## a single Ru adatom on Ru(0001) with Cr in a quarter of its top layer
GGA-PBEsol results
remark: functionals disagree on its spin; the added element's arrangement is assumed
d(ad–Cr), shortest, most stable site: 2.13 Å
elevation above the unadsorbed surface's outermost atom at the energetically lowest site: 1.61 Å
Bader charge at the lowest-energy site: -0.20 e
magnitude of the adatom's Hirshfeld magnetic moment (spin only) at the lowest-energy site: 0.00 μB

## single Mo adatom on the Mo_0.75Cr_0.25 surface alloy on Mo(110) (alloyed in the top layer only)
GGA-PBEsol results
remark: the added element's arrangement is assumed
d(ad–Cr), shortest, most stable site: 2.19 Å
elevation above the unadsorbed surface's outermost atom at the energetically lowest site: 1.65 Å
Bader charge at the lowest-energy site: -0.13 e
magnitude of the adatom's Hirshfeld magnetic moment (spin only) at the lowest-energy site: 0.00 μB